Q: What does CCSD(T)//ωB97X-D3(BJ) give for gaseous SbCl2I (name: dichloroiodoantimony) (remark: not checked against measurements; probably a little low, as the bonds to iodine come out too short)?
A: The vertical electron affinity is 0.57 eV and the anion vertical detachment energy is 3.57 eV.

Q: What does transition-state theory on rev-vdW-DF2 with r2SCAN+rVV10's prefactor give for a single Cu adatom on bare monoclinic HfO2(-111) (remark: the same calculation in r2SCAN+rVV10 missed its lab check on barriers)?
A: The rate per path of hopping in the easiest direction (25 °C) is 1900 s⁻¹, the rate per path of hopping in the easiest direction (100 °C) is 150000 s⁻¹, the rate per path of hopping in the easiest direction (250 °C) is 2.3e+07 s⁻¹ and the rate per path of hopping in the easiest direction (400 °C) is 3.8e+08 s⁻¹.

Task: estimate the rev-vdW-DF2 result for interstitial N in the subsurface of Ni/Si-terminated NiSi(111) (axes b < a < c, the most weakly bound atom of an adsorbed layer of 10.4 N atoms/nm² (8 per cell), with the others left on the surface, most stable site up to 2.15 Å deep) (remark: a whole plane shifted sideways, so it may depend on the slab's size; metastable, as a structure with a displaced host atom lies lower).
Answer: largest displacement of a host atom (in the cell, from all its N atoms together) 1.25 Å and strain energy of the host lattice (in the cell, from all its N atoms together) 6.54 eV

Q: What does r2SCAN+rVV10 give for the reaction O(surface) + H2S(g) → S(surface) + H2O(g) on initially bare anatase TiO2(101), after replacing 3.4 O per nm² by S (1.16 nm² cell) (remark: not checked against measurements)?
A: The mean reaction energy (from zero up to this coverage) is 0.22 eV and the mean reaction energy (from 2.6 per nm² up to this coverage) is 0.28 eV.

Task: estimate the r2SCAN+rVV10 on rescaled rev-vdW-DF2 geometries result for substitutional Hf on one Si site 4.2 Å below the Si-terminated TaSi2(10-12) surface (remark: the same calculation in rev-vdW-DF2 missed its lab check on pure metals).
Answer: substitution energy (Hf taken from solid Hf, Si returned to solid Si) 1.60 eV

Q: What does ωB97X-D3(BJ) give for the gas-phase ligand exchange Rh(C2H4)2Cp + AlCl3 → Rh(C2H4)2Cl + AlCpCl2?
A: The Rh-Cl distance (new bond in the first product) is 2.27 Å, the Rh-Cl Mayer bond order (new bond in the first product) is 0.83, the Hirshfeld charge on the Rh in the first product is 0.38 e, the Al-C distance (new bond in the second product) is 2.19 Å, the Al-C Mayer bond order (new bond in the second product) is 2.18 and the Hirshfeld charge on the Al in the second product is 0.46 e.

Task: estimate the rev-vdW-DF2//r2SCAN+rVV10 result for tetrakis(dimethylamido)hafnium adsorbed on a full inhibitor layer of (dimethylamino)trimethylsilane (bound by SiMe3(NMe2) → SiC5H14N* + ½ H2; 1.9 per nm²), less one molecule per cell, on bare Ru(0001) (1.57 nm² cell) (remark: not checked against measurements).
Answer: molecular adsorption energy (negative if bound) -1.58 eV

Task: estimate the harmonic transition-state theory on r2SCAN+rVV10//rev-vdW-DF2 result for the reaction CH2N* → CH2* + N* on Si-terminated C54-TiSi2(111) (remark: the same calculation in rev-vdW-DF2 missed its lab check on barriers).
Answer: log10 of the forward rate constant in s⁻¹ (200 °C) 4.1, log10 of the forward rate constant in s⁻¹ (300 °C) 5.7, log10 of the forward rate constant in s⁻¹ (400 °C) 6.8 and log10 of the backward rate constant in s⁻¹ (300 °C, per site at unit coverages) -1.5

Q: What does HSE06 on r2SCAN geometries give for an O atom (bonded to 1 In, 1 Ga and 1 Zn; 2.36 Å from the defect) at an O vacancy holding two H (charge 0; as two H on metals; the missing O was bonded to 1 In, 1 Ga and 2 Zn; nearest metals In at 1.9 Å, Zn at 2.4 Å, Zn at 2.4 Å, Ga at 2.7 Å and Zn at 3.4 Å) in amorphous mixed oxide of indium, gallium and zinc in the atomic proportions 1:1:2 (remark: such values missed their lab check; a learned potential made the glass; includes a lasting rearrangement of the glass)?
A: The quadrupole coupling C_Q of ¹⁷O is 5.52 MHz.

Q: What does DD-PBE0 give for an interstitial O2 molecule in amorphous InGaZnO4 of low density (5.53 g/cm³) (at a site beside a void where it rests at charge 0 as a triplet O2 molecule, with O bonded to no metal, and O bonded to no metal, Fermi level at the conduction band minimum, against O2 gas) (remark: a learned potential made the glass; not checked against measurements, and a related check on crystals missed; without dispersion; one site in one model; includes a lasting rearrangement of the glass)?
A: The formation energy (charge -1) is -0.42 eV and the formation energy (charge -2) is -0.88 eV.

Task: estimate the HSE06-D3(BJ)//r2SCAN+rVV10 result for the reaction BH3(g) + Cl* → BH2* + HCl(g) (exchange with a surface group; the two bonds swap partners) at a surface Si atom on Si(110) surface covered with adsorbed chlorine (1.25 nm² cell) (remark: not checked against measurements; includes the strain of a crowded layer).
Answer: reaction energy (from the separated reactants to the separated products) 0.32 eV

Q: What does r2SCAN+rVV10 give for Ta(NMe2)5 adsorbed on 4H-SiC(0001), with one OH on each top Si atom (coverage 1.02 per nm², intact) (remark: not checked against measurements; an idealized termination)?
A: The adsorption energy (negative if bound) is -0.81 eV.

Q: What does RPBE ΔSCF on r2SCAN+rVV10 geometries give for a surface Si atom (bonded to H, 3 Co and 3 Si, and to Si of the adsorbate; 0.1 Å below the adsorbate-free surface's top heavy atom) beside reacted SiHCl3 (split into Cl2Si (on Co and Si), H (on Si) and Cl (on Co and Si)) on pristine CoSi2(111) terminated by a complete Si–Co–Si triple layer (coverage 0.91 per nm²) (remark: its lab check passed, but had no case like this; other products may be lower)?
A: The core-level Si 2p3/2 binding energy (from the Fermi level, calibrated to one measured line) is 99.52 eV and the core-level Si 2p3/2 binding-energy shift (relative to the substrate's own line) is 0.02 eV.

Q: What does r2SCAN+rVV10 give for Y adatom on free-standing 1H-WS2 monolayer with a WS_6 vacancy, one W removed with all six nearest S (where it lands)?
A: The Bader charge of Y is 1.69 e, the Hirshfeld moment of Y is 0.02 μB, the net spin moment is 1 μB and the shortest Y-W distance is 3.23 Å.

Task: estimate the r2SCAN result for a Ga atom (neighbours O at 1.83, 1.83, 1.84 and 1.92 Å; nearest metal In at 2.93 Å) in amorphous mixed oxide of indium, gallium and zinc in the atomic proportions 4:1:1 (defect-free, quenched sample 4) (remark: not checked against measurements; a learned potential made the glass).
Answer: initial-state Ga 1s binding-energy shift (relative to its element's mean in the defect-free film) 0.15 eV

Q: What does binary-encounter-Bethe (BEB) theory on Hartree-Fock orbitals with an ωB97M-V threshold give for gaseous ScI (name: scandium monoiodide) (remark: not checked against measurements; Hartree-Fock's electronic state may differ from DFT's; a ground state's spin is unsure)?
A: The electron-impact ionization rate coefficient (Maxwellian electrons, kT = 2 eV) is 2e-15 m³/s, the electron-impact ionization rate coefficient (Maxwellian electrons, kT = 3 eV) is 9e-15 m³/s, the electron-impact ionization rate coefficient (Maxwellian electrons, kT = 5 eV) is 3.6e-14 m³/s and the electron-impact ionization rate coefficient (Maxwellian electrons, kT = 10 eV) is 1.2e-13 m³/s.

Q: What does r2SCAN give for the point defect B_O in C-type dysprosium oxide?
A: The Bader charge of the B atom (defect charge +5) is 2.41 e, the Bader charge of the B atom (defect charge +4) is 2.41 e, the Bader charge of the B atom (defect charge +3) is 1.02 e, the Bader charge of the B atom (defect charge +2) is 0.99 e, the Bader charge of the B atom (defect charge 0) is -0.69 e and the Bader charge of the B atom (defect charge -1) is -1.16 e.

Task: estimate the HSE06 on r2SCAN geometries result for InAs (F-43m) with Te on 3.12% of the As sites (5.6×10²⁰ cm⁻³) (periodic array of neutral dopants, at the undoped r2SCAN+rVV10 lattice, no spin-orbit coupling) (remark: not checked against measurements).
Answer: dopant scattering potential for electrons (rms matrix element times cell volume, between states 0.90 Å⁻¹ apart and 1.27 eV from the band edge) 48 eV Å³

Q: What does RPBE ΔSCF on r2SCAN+rVV10 geometries give for a Si atom (bonded to O and 3 Ir of the surface) of reacted SiH3 (split into Si (on Ir and O), OH (with O from the slab, with no bond to the surface) and 2 × H (on Ir)) on Ir(111), with a quarter layer of O in fcc hollows (2×2) (coverage 0.98 per nm²) (remark: its lab check passed, but had no case like this; other products may be lower)?
A: The core-level Si 2p3/2 binding energy (from the Fermi level, calibrated to one measured line) is 100.42 eV.

Task: estimate the ωB97M-V/SMD//B3LYP-D4 with no outer waters result for the aqueous half-reaction [MoOF4(OH)]⁻ + H⁺ + e⁻ ⇌ [MoOF4(H2O)]⁻ (remark: this method missed its lab check; the method's mean absolute error on like measurements is 0.49 V).
Answer: standard reduction potential vs SHE 0.99 V

Task: estimate the r2SCAN result for (110) face of CsCl-type IrAl with an isolated Si adatom in each surface cell (101 Å² surface cell).
Answer: mean Al-Si bond length between added atoms and the substrate 2.81 Å and mean Ir-Si bond length between added atoms and the substrate 2.32 Å

Task: estimate the r2SCAN+rVV10 on rescaled r2SCAN geometries result for O bound to a monovacancy in V (vanadium) in Im-3m (remark: not checked against measurements; run without spin, though r2SCAN would give the crystal moments).
Answer: log10 of the vacancies per host atom needed to trap half of the O (100 °C) -5.5, log10 of the vacancies per host atom needed to trap half of the O (400 °C) -3.2 and log10 of the vacancies per host atom needed to trap half of the O (800 °C) -2.1

Q: What does ωB97M-V/SMD//B3LYP-D4 give for the second transition state in the aqueous cleavage of the Si-Si bond of SiH(NH2)2-SiH3 (a cluster model of silicon-rich nitride) by HF2⁻ (3 further explicit waters, etchant at 1 mol/L, associative path; at this point: Si-F forms)?
A: The Si-Si Wiberg bond order (bond to the leaving group) is 0.91, the intrinsic atomic orbital charge on the central Si is 1.17 e, the intrinsic atomic orbital charge on the leaving Si is 0.32 e and the Si-F Wiberg bond order (forming bond) is 0.16.

Task: estimate the scalar-relativistic ωB97M-V result for the isolated neutral Mo–Pb diatomic system (lowest electronic state found, relative to the separate atoms) (remark: not checked against measurements; lacks spin-orbit coupling, which matters here).
Answer: interaction energy (1.1 Å apart) 190.6 eV, interaction energy (1.2 Å apart) 126.8 eV, interaction energy (1.3 Å apart) 85.31 eV, interaction energy (1.4 Å apart) 57.84 eV, interaction energy (1.5 Å apart) 39.16 eV and interaction energy (1.6 Å apart) 26.27 eV